The band of the Si-O stretch of OH bonded to Si (mixed with the motion of the slab's own bonds; the lower in wavenumber of 2 such; 2 modes per cell) at the reacting site after the step O-H* + Si(nPr)(OMe)3 → O-Si(nPr)(OMe)2* + MeOH on α-cristobalite SiO2(101) with 4.9 single silanols per nm² (1.6 nm² cell) was studied in r2SCAN+rVV10 (remark: not checked against measurements; the product may have lower forms), where its IR intensity per cell from the dynamic dipole normal to the surface equals 74 km/mol.